DFT results

- H⁻ formation from gaseous SiH2ClI by electron-induced ion-pair dissociation, leaving SiHClI⁺: B2GP-PLYP-D3(BJ)//ωB97X-D3(BJ) (remark: not checked against measurements) minimum energy thermochemically required for the reaction at 0 K 10.69 eV
- gas-phase dissociative ionization e⁻ + ZnEt(OSiH3) → Zn(OSiH3)⁺ + C2H5 + 2 e⁻: PBE0-D3(BJ)//ωB97X-D3(BJ) (remark: not checked against measurements) minimum energy thermochemically required for the reaction at 0 K 11.66 eV
- the gas-phase dissociative ionization e⁻ + ZrCl4(OMe2) → ZrCl4⁺ + Me2O + 2 e⁻: r2SCAN-D4//ωB97X-D3(BJ) (remark: not checked against measurements) minimum energy thermochemically required for the reaction at 0 K 11.77 eV
- the gas-phase dissociative ionization e⁻ + HfCl(OH)3 → HfCl(OH)2⁺ + OH + 2 e⁻: ωB97M-V//ωB97X-D3(BJ) (remark: not checked against measurements) minimum energy thermochemically required for the reaction at 0 K 12.57 eV
- ion-pair production in the gas phase (e + Hf(NH2)4 → Hf(NH2)3⁺ + NH2⁻ + e): CCSD(T)//ωB97X-D3(BJ) (remark: not checked against measurements) minimum energy thermochemically required for the reaction at 0 K 9.68 eV
- reaction V(OH)(g) + e⁻ → V⁻(g) + OH(g): B2GP-PLYP-D3(BJ)//ωB97X-D3(BJ) (remark: not checked against measurements) minimum energy thermochemically required for the reaction at 0 K 3.92 eV
- gas-phase dissociative ionization e⁻ + Mo(NtBu)(NH2) → Mo(NtBu)⁺ + NH2 + 2 e⁻: r2SCAN-D4//ωB97X-D3(BJ) (remark: not checked against measurements) minimum energy thermochemically required for the reaction at 0 K 9.81 eV
- dissociative electron capture by gaseous WH2F to give WHF + H⁻: r2SCAN-D4//ωB97X-D3(BJ) (remark: not checked against measurements) minimum energy thermochemically required for the reaction at 0 K 2.34 eV
- appearance of Br⁺ from gaseous SnFBr3 under electron impact (co-products: SnFBr2 + 2 e⁻): ωB97M-V//ωB97X-D3(BJ) (remark: not checked against measurements) minimum energy thermochemically required for the reaction at 0 K 14.62 eV
- dissociative electron capture by gaseous CrO2I2 to give CrOI2 + O⁻: r2SCAN-D4//ωB97X-D3(BJ) (remark: not checked against measurements; the double hybrid and the other functionals disagree) minimum energy thermochemically required for the reaction at 0 K 3.33 eV
- dissociative electron attachment to gas-phase ZnI2 yielding ZnI⁻ + I: CCSD(T)//ωB97X-D3(BJ) (remark: not checked against measurements) minimum energy thermochemically required for the reaction at 0 K 0.90 eV
- I⁻ formation from gaseous SiFI3 by electron-induced ion-pair dissociation, leaving SiFI2⁺: ωB97M-V//ωB97X-D3(BJ) (remark: not checked against measurements) minimum energy thermochemically required for the reaction at 0 K 7.56 eV